DFT (r2SCAN) predicts that trigonal SrAl<sub>2</sub>Si<sub>2</sub>(0001) surface (space group P-3m1, No. 164) (a half-occupied layer of Sr termination above Si) has a half the trace of the surface stress tensor (tensile positive) of 0.3 N/m.